PET-OMAD-S (machine-learned potential) gives neutral antisite Se on the Te sublattice in Sc<sub>2</sub>TeSe (P-6m2, #187) (48-site supercell, all Δμ = 0 relative to the elemental phases) an energy of formation of -0.80 eV.
GGA-PBEsol predicts that neutral antisite Pt on the W sublattice in W-Pt-Au compound WPt<sub>6</sub>Au (P4/mmm, #123) (32-site supercell, all Δμ = 0 relative to the elemental phases) has an energy of formation of 1.31 eV.
HSE gives the neutral Tc self-interstitial in cobalt technetium chloride (CoTcCl<sub>6</sub>) (P-31m, #162) (24-site supercell, all Δμ = 0 relative to the elemental phases) (remark: doubtful: it includes the strain energy of another functional's geometry) an energy of formation of 1.72 eV.
BEEF-vdW predicts that a neutral Zn vacancy (site 3 of 3) in MgCu4Zn3 (P4/mmm) (32-atom cell, from the pure elements) (remark: doubtful: it includes the strain energy of another functional's geometry) has an energy of formation of 0.78 eV.
LDA predicts that a neutral missing F atom (site 6 of 6) in TlHSnF<sub>6</sub> (P1, #1) (36-site supercell, all Δμ = 0 relative to the elemental phases) (remark: doubtful: it includes the strain energy of another functional's geometry) has an energy of formation of 4.06 eV.
HSE gives a neutral missing W atom in A15 W<sub>3</sub>Si (Si-rich case, periodic cell with 32 atoms) (remark: doubtful: it includes the strain energy of another functional's geometry) an energy of formation of 1.91 eV.
GGA-PBEsol predicts that the neutral In self-interstitial in Zr-Ru-In compound Zr<sub>6</sub>RuIn (R-3, #148) (32-site supercell, all Δμ = 0 relative to the elemental phases) has an energy of formation of 1.27 eV.
r²SCAN gives neutral antisite Ga on the P sublattice (site 1 of 6) in gallium aluminum phosphide (Ga<sub>2</sub>AlP<sub>3</sub>) (P3m1, #156) (36-site supercell, all Δμ = 0 relative to the elemental phases) (remark: doubtful: it includes the strain energy of another functional's geometry) an energy of formation of 2.88 eV.
GGA-PBEsol predicts that a neutral missing La atom (12-fold site) in lanthanum silver antimonide (La<sub>5</sub>Ag<sub>2</sub>Sb) (I4/mcm, #140) (32-site supercell, all Δμ = 0 relative to the elemental phases) has an energy of formation of 1.23 eV.
GGA-PBEsol gives a neutral Hg vacancy (site 3 of 3) in Cd2Hg3STe4 (Cm) (30-atom cell, from the pure elements) an energy of formation of 1.46 eV.
r²SCAN gives a neutral missing Ga atom (next to 2 Ga, 5 Hf and 2 Zr) in Hf-Zr-Ga compound HfZrGa<sub>2</sub> (C2, #5) (32-site supercell, all Δμ = 0 relative to the elemental phases) an energy of formation of 3.19 eV.
SevenNet-l3i5 (machine-learned potential) predicts that a neutral missing Ni atom (site 4 of 4) in Mn-Fe-Pt-Ni compound MnFePt<sub>2</sub>Ni<sub>4</sub> (Pmm2, #25) (32-site supercell, all Δμ = 0 relative to the elemental phases) has an energy of formation of 1.33 eV.
HSE predicts that neutral antisite Al on the P sublattice (next to 3 Al and 1 Ga) in GaAl<sub>3</sub>P<sub>3</sub>As (Pm, #6) (32-site supercell, all Δμ = 0 relative to the elemental phases) (remark: doubtful: it includes the strain energy of another functional's geometry) has an energy of formation of 4.13 eV.
HSE gives a neutral missing La atom (18-fold site) in La-Ag-Zn compound La<sub>3</sub>Ag<sub>5</sub>Zn<sub>6</sub> (C2/m, #12) (28-site supercell, all Δμ = 0 relative to the elemental phases) (remark: doubtful: it includes the strain energy of another functional's geometry) an energy of formation of 2.55 eV.
r2SCAN+D3(BJ) predicts that a neutral missing As atom (site 1 of 2) in Ga<sub>3</sub>NPAs (P3m1, #156) (36-site supercell, all Δμ = 0 relative to the elemental phases) has an energy of formation of 2.27 eV.
LDA predicts that a neutral Se-on-S antisite (site 2 of 4) in Pb4S3Se (P-1) (32-atom cell, from the pure elements) (remark: doubtful: it includes the strain energy of another functional's geometry) has an energy of formation of 0.08 eV.
SCAN+rVV10 predicts that neutral antisite Fe on the P sublattice in YFe<sub>2</sub>GeP (I4mm, #107) (25-site supercell, all Δμ = 0 relative to the elemental phases) (remark: doubtful: it includes the strain energy of another functional's geometry) has an energy of formation of 3.77 eV.
r²SCAN predicts that a neutral Si vacancy (site 2 of 2) in LuSi2NbO8 (I-4) (48-atom cell, from the pure elements) has an energy of formation of 13.94 eV.
GGA-PBEsol gives a neutral missing S atom (site 2 of 8) in mercury zinc sulfide (Hg<sub>3</sub>Zn<sub>5</sub>S<sub>8</sub>) (Pm, #6) (32-site supercell, all Δμ = 0 relative to the elemental phases) an energy of formation of 1.18 eV.
HSE predicts that the neutral Si self-interstitial in yttrium ruthenium rhodium silicide (Y<sub>2</sub>Ru<sub>3</sub>RhSi<sub>4</sub>) (P-4m2, #115) (30-site supercell, all Δμ = 0 relative to the elemental phases) (remark: doubtful: it includes the strain energy of another functional's geometry) has an energy of formation of 2.53 eV.
MACE-MPA-0 (machine-learned potential) gives neutral B in an interstitial position in iron gallium germanide (Fe<sub>3</sub>GaGe<sub>2</sub>) (P6/mmm, #191) (36-site supercell, all Δμ = 0 relative to the elemental phases) an energy of formation of 2.04 eV.
GGA-PBEsol predicts that a neutral missing H atom in CuH<sub>3</sub>NCl (I2<sub>1</sub>3, #199) (48-site supercell, all Δμ = 0 relative to the elemental phases) has an energy of formation of 1.63 eV.
GGA-PBEsol gives a neutral missing Tl atom in thallium zinc chloride (TlZnCl<sub>3</sub>) (C2/m, #12) (30-site supercell, all Δμ = 0 relative to the elemental phases) an energy of formation of 2.62 eV.
HSE gives neutral antisite Ag on the Bi sublattice in Cs<sub>4</sub>Ag<sub>2</sub>PBi (Amm2, #38) (32-site supercell, all Δμ = 0 relative to the elemental phases) (remark: doubtful: it includes the strain energy of another functional's geometry) an energy of formation of 2.63 eV.
GGA-PBEsol gives a neutral missing Se atom (site 2 of 2) in potassium bismuth selenide (KBiSe<sub>2</sub>) (R3m, #160) (28-site supercell, all Δμ = 0 relative to the elemental phases) an energy of formation of 2.07 eV.
r²SCAN predicts that a neutral missing O atom (site 3 of 3) in FeTeO<sub>3</sub>F (P2<sub>1</sub>/c, #14) (48-site supercell, all Δμ = 0 relative to the elemental phases) (remark: not the ground state) has an energy of formation of 3.51 eV.
rev-vdW-DF2 predicts that a neutral Sc vacancy in Y5ScAl4 (P4/mmm) (40-atom cell, from the pure elements) (remark: doubtful: it includes the strain energy of another functional's geometry) has an energy of formation of 1.65 eV.
WC predicts that neutral antisite In on the Ga sublattice (site 1 of 2) in indium gallium nitride (InGaN<sub>2</sub>) (Cc, #9) (32-site supercell, all Δμ = 0 relative to the elemental phases) (remark: doubtful: it includes the strain energy of another functional's geometry) has an energy of formation of 1.31 eV.
GGA-PBEsol predicts that a neutral missing Sn atom (site 2 of 3) in tin silicide (Sn<sub>3</sub>Si<sub>7</sub>) (Imm2, #44) (Sn-rich case, periodic cell with 30 atoms) has an energy of formation of 0.88 eV.
LDA gives a neutral As vacancy (site 2 of 5) in In4Ga2PAs5 (Pmm2) (24-atom cell, from the pure elements) (remark: doubtful: it includes the strain energy of another functional's geometry) an energy of formation of 2.61 eV.
r²SCAN predicts that a neutral Al vacancy (site 2 of 5) in In2Al5As6Sb (Cm) (42-atom cell, from the pure elements) (remark: doubtful) has an energy of formation of 4.28 eV.
HSE predicts that neutral antisite La on the Ru sublattice in lithium lanthanum ruthenium oxide (LiLa<sub>2</sub>RuO<sub>6</sub>) (P2<sub>1</sub>/c, #14) (40-site supercell, all Δμ = 0 relative to the elemental phases) (remark: not the ground state; doubtful: it includes the strain energy of another functional's geometry) has an energy of formation of 1.73 eV.